Computed values

1. B1 N2 Ti4 (Cmcm), Sc at infinite dilution: DFT (r2SCAN) solution energy of Sc on the Ti site -0.29 eV, E_sol(Sc_Ti) at the solubility limit 0.44 eV, relaxation volume of Sc on the Ti site 4.0 Å³